With r²SCAN with spin–orbit coupling, we obtain for electrons in LaMg2TaN4 (Pmn2_1) a highest power factor normalised by the relaxation time at 900 K with a Seebeck coefficient of magnitude no less than 100 microvolts per K of 15 ×10¹⁰ W/(m K² s).

Calculations on LaYO2(O2) (Cm) with DFT-r2SCAN (remark: signs depend on the cell's orientation) yield a NLO coefficient d31 of -3.13 pm/V, a NLO coefficient d11 of 2.83 pm/V, a NLO coefficient d13 of 2.69 pm/V, a NLO coefficient d33 of -2.65 pm/V, a NLO coefficient d32 of 0.79 pm/V and a NLO coefficient d12 of 0.40 pm/V.

Calculations on Ag3TaTe4 (P-43m) with r²SCAN+rVV10 yield an atomic volume of 32.0 Å³/atom.

Calculations on Sc3GeSe2 (Immm) with DFT-r2SCAN yield a rate of change of the top mode's frequency with pressure of 4.4 cm-1/GPa, a Gruneisen parameter of the highest phonon mode of 1.44, a lowest mode Grüneisen parameter γi, excluding modes below 50 cm-1 of 0.1 and a K of 83 GPa.

Calculations on CaV2O5 (Pmmn) with r²SCAN+U yield a coefficient of thermal expansion (CTE) in the a direction at 300 K of 12.7 ppm/°C, a thermal expansion coefficient along the b axis at 300 K of 3.2 ppm/°C and a c-axis CTE at 300 K of 13.6 ppm/°C.

Calculations on BaSrO2 (R-3m) with DFT-r2SCAN yield a one-dimensional rms displacement of Ba atoms at 0 K of 0.038 Å, a one-dimensional rms displacement of Sr atoms at 0 K of 0.040 Å and a one-dimensional rms displacement of O atoms at 0 K of 0.066 Å.

Calculations on Sr6CaHf(BO3)6 (R-3) with DFT-r2SCAN yield an atomic volume of 12.7 Å³/atom.

With DFT-r2SCAN, we obtain for α-platinic oxide (P6_3mc) (remark: signs depend on the cell's orientation) a NLO coefficient d31 of -5.10 pm/V and a NLO coefficient d33 of -3.06 pm/V.